r2SCAN predicts that CuCrHfS4 (Imma) (for T = 600 K) has a force from third-order IFCs as % of that from second-order IFCs at classical thermal displacements of 26, a percent of heat-carrying phonon scattering due to four-phonon processes of 16 and a percent of lattice heat conduction due to interband phonon tunneling of 7.

r2SCAN predicts that BiAlRuO6 (P42nm) (for T = 300 K) has a force from third-order IFCs as % of that from second-order IFCs at classical thermal displacements of 13, a percent of heat-carrying phonon scattering due to four-phonon processes of 3 and a percent of lattice heat conduction due to interband phonon tunneling of 3.

r2SCAN+U predicts that quadruple perovskite ErCu3Fe4O12 (for T = 300 K) has a force from third-order IFCs as % of that from second-order IFCs at classical thermal displacements of 14, a percent of heat-carrying phonon scattering due to four-phonon processes of 13 and a percent of lattice heat conduction due to interband phonon tunneling of 35.

r2SCAN+U gives NiFeO3 (R3) (for T = 600 K) a force from third-order IFCs as % of that from second-order IFCs at classical thermal displacements of 23, a percent of heat-carrying phonon scattering due to four-phonon processes of 6 and a percent of lattice heat conduction due to interband phonon tunneling of 10.

r2SCAN gives SrMgGe (Pnma) (for T = 300 K) a force from third-order IFCs as % of that from second-order IFCs at classical thermal displacements of 18, a percent of heat-carrying phonon scattering due to four-phonon processes of 7 and a percent of lattice heat conduction due to interband phonon tunneling of 5.

r2SCAN predicts that strontium metaborate (P21/c) (for T = 600 K) has a force from third-order IFCs as % of that from second-order IFCs at classical thermal displacements of 15, a percent of heat-carrying phonon scattering due to four-phonon processes of 9 and a percent of lattice heat conduction due to interband phonon tunneling of 18.

r2SCAN+U predicts that RbV(SO4)2 (R-3) (for T = 600 K) has a force from third-order IFCs as % of that from second-order IFCs at classical thermal displacements of 19, a percent of heat-carrying phonon scattering due to four-phonon processes of 29 and a percent of lattice heat conduction due to interband phonon tunneling of 34.

r2SCAN+rVV10 predicts that Cs2La2CeS6 (C2/m) (at 600 K) has a force from third-order IFCs as % of that from second-order IFCs at classical thermal displacements of 29, a percent of heat-carrying phonon scattering due to four-phonon processes of 16 and a percent of lattice heat conduction due to interband phonon tunneling of 14.